Simulation summary

Q: What does r2SCAN meta-GGA give for Ga interstitial near the amorphous Al<sub>2</sub>O<sub>3</sub>/amorphous InGa<sub>3</sub>Zn<sub>2</sub>O<sub>8</sub> interface (6.7 Å into the amorphous InGa3Zn2O8 from interface 1, bonded to 5 O at charge +3) (remark: one site in one model; shallow levels aren't counted; includes a wider rearrangement of the stack; the defect moves or rebonds away from this site)?
A: The lowest-formation-energy charge state across the whole amorphous InGa<sub>3</sub>Zn<sub>2</sub>O<sub>8</sub> band gap is 3 e.